Calculated properties

r2SCAN+rVV10 run on orthorhombic Ir2NiCu2Al5 [Amm2, no. 38] finished: average DOS within approximately ±0.2 eV of the Fermi level = 0.269 states/eV per atom
r2SCAN+SOC run on PdV2S2Se4 [C2/m] finished: average DOS within approximately ±0.2 eV of the Fermi level = 0.262 states/eV per atom